DFT results

Within r²SCAN, monoclinic ordered Hg0.25Cd0.5Zn0.25Sb (Pc) is found to have a κ_L along a at 300 K (BTE, r2SCAN) of 0.40 W/(m·K), a b-axis lattice thermal conductivity at 300 K from the Boltzmann transport equation with r2SCAN of 0.50 W/(m·K), a lattice thermal conductivity along [001] at 300 K obtained by solving the BTE with r2SCAN force constants of 0.51 W/(m·K), a MFP below which phonons contribute 50% of κ_lat at 300 K (r²SCAN, BTE) of 36.7 nm, a lattice contribution to the thermal conductivity at 300 K (directional average, single isotope per element, r2SCAN + BTE) of 0.47 W/(m·K) and a four-phonon scattering fraction for heat-carrying modes at 300 K from the Boltzmann transport equation with r2SCAN of 23.7 %.

Within r²SCAN, rhombohedral nickel palladium oxide (Ni3PdO8) (R-3m) (temperature: 300) is found to have a lattice thermal conductivity along [001] at 300 K obtained by solving the BTE with r2SCAN force constants of 94.30 W/(m·K) and an increase in κ_L from natural abundance to isotopically pure at 300 K in r2SCAN of 12.3 %.

cubic (SF3)(BF4) (trifluorosulfonium tetrafluoroborate) (I23) was studied in r²SCAN+rVV10, where its ΔE_f equals -2.36 eV/atom. When (SF3)(BF4) (phase not stated) is measured, the formation enthalpy is -2025 kJ/mol (298 K).

Within r²SCAN+U, orthorhombic barium vanadium oxide (BaV4O11) (Cmc2_1) is found to have a B_0 of 56 GPa.

tetragonal potassium titanium oxide (KTiO2) (I-42d) was studied in r²SCAN+U, where its highest magnetic moment on any atom equals 0.59 μ_B, its saturation magnetisation μ_0M_s equals 0.00 T and its min(E_non-FM) − E_FM equals -22 meV per magnetic atom.

tetragonal Li-Pt-In compound Li2PtIn (P4/nmm) was studied in r²SCAN, where its mass per unit volume equals 8.30 g/cm3, its decomposition energy ΔE_d (compound minus competing phases) equals 69 meV/atom, its cohesive energy E_c equals 3.37 eV/atom and its total density of states (TDOS) at E_F equals 0.31 per eV per atom.

Within r²SCAN, tetragonal Fe-Co-Ni compound FeCo4Ni (P4/mmm) is found to have a highest magnetic moment on any atom of 3.05 μ_B, a saturation magnetisation μ_0M_s of 1.94 T, a magnitude of the spin polarisation P at the Fermi energy of 46 % and a min(E_non-FM) − E_FM of 56 meV per magnetic atom.

Within MPB, on r²SCAN with the gap of HSE06, cubic ordered Sr0.25Ca0.75Cl2 (Pm-3m) is found to have a minimum wavelength for anomalous GVD in a waveguide of 671 nm.